Computed values

intermetallic SrAg₂Al₂(100) surface in I4/mmm, slab thickness = 8.7 Å by MACE-MPA-0 (machine-learned potential) → E_surf 0.77 J/m²
TaPtSi (tantalum platinum silicide) in P2₁/m by DFT (r2SCAN) → compression modulus 208 GPa
intermetallic Pd₂AuCuSn₄, film, in (101̄0) orientation,, around 11 Å in thickness by optPBE-vdW → N(E) within ~0.2 eV of EF 0.513 states/eV per atom
Sc₄SnSbTe₂ in P2/m by SCAN (remark: doubtful: it includes the strain energy of another functional's geometry) → E_f -1.09 eV per atom